DFT results

Compound, Symmetry, Case, Theory, Remark, Result
PtPdTe4, P-3m1, -, DFT-PBEsol, -, density of states within about 0.4 eV of the Fermi energy 0.440 states/eV per atom
IrAl3, Pm-3m, "Ni_{Ir}, 1-in-8 replacement", DFT-PBEsol, -, density of states within about 0.4 eV of the Fermi energy 0.296 states/eV per atom
Sn2SiGe3, P3m1, "neutral v_{Ge} (next to 1 Ge and 3 Si), calculated in a cell of 24 atoms", DFT-PBEsol, -, density of states within about 0.4 eV of the Fermi energy 0.266 states/eV per atom
Sn2S3Te, P3m1, "neutral v_{S} (site 3 of 3), calculated in a cell of 24 atoms", PBE+D3(BJ), -, density of states within about 0.4 eV of the Fermi energy 0.273 states/eV per atom
Ni4AuCuSn2, R-3m, -, DFT-PBEsol, -, density of states within about 0.4 eV of the Fermi energy 0.532 states/eV per atom
TaW, Cmmm, "Mo_{W}, 12.5% Mo doping", DFT-r2SCAN, -, density of states within about 0.4 eV of the Fermi energy 0.694 states/eV per atom
W2Ge3, I4/mmm, -, SCAN, -, density of states within about 0.4 eV of the Fermi energy 0.512 states/eV per atom
Cu3Au-type MnNi3, -, "Al_{Ni}, 16.7% Al doping", optB88-vdW, -, density of states within about 0.4 eV of the Fermi energy 0.640 states/eV per atom; electron spin polarization in an energy window around E_F 2.81 %; net magnetic moment of the simulation cell (spin only) 9.088 μB; largest single-site spin moment (m_max) 3.313 μB
WVS2Se2, P-6m2, -, PBE+D3(BJ), "doubtful: the average over energy may be far from the value at the Fermi level itself, and can even change the other way", density of states within about 0.4 eV of the Fermi energy 0.388 states/eV per atom
HfNbO4, P2_1/c, -, DFT-PBE, doubtful, density of states within about 0.4 eV of the Fermi energy 0.533 states/eV per atom
GeSi9C2, Pm, "P substituting for Si (site 3 of 9), 1 in 18", DFT-PBEsol, -, density of states within about 0.4 eV of the Fermi energy 0.141 states/eV per atom
blue gold (AuIn2), -, "Ag_{Au}, 25% Ag doping", AM05+SOC, -, density of states within about 0.4 eV of the Fermi energy 0.335 states/eV per atom